Within r²SCAN+rVV10, the added Ni atom (originally bonded to 4 Cl) carrying 2 H (the surface has 2 Cl fewer) on NiCl2(10-14) with one added NiCl2 unit (1.44 nm² cell) (remark: a state may be metastable) is found to have a Bader charge on Ni of 0.84 e, a total Bader charge of the ligands of -0.73 e, a displacement of the Ni atom toward the vacuum of -0.08 Å, a minimum Ni-surface bond length of 2.31 Å and a remaining back-bond count of the Ni atom to the surface of 2.